DFT results

formula  symmetry  theory  remark  net moment [μB per atom]
CuScS2  P3m1  r²SCAN  -  0.00
Ca3SnO4  #38  r²SCAN  -  0.00
Ca2FeNbO6  #1  r²SCAN  -  0.00
LaMnFeCrN4  #1  r²SCAN  -  0.01
Ti4B2N  #164  r²SCAN  -  0.00
MgSnP2  #33  r²SCAN  -  0.00
Ca5CAs2  #11  r²SCAN  the magnetic order is undecided  0.01
Mg3Ga2N4  #15  r²SCAN  -  0.00
Fe2AgGe  #147  r²SCAN  the magnetic order is undecided  1.20
V2NiSn6  #140  r²SCAN  -  0.00
AlPO4  #22  r²SCAN  -  0.00
SnSb2Se3S  #26  r2SCAN+rVV10  -  0.00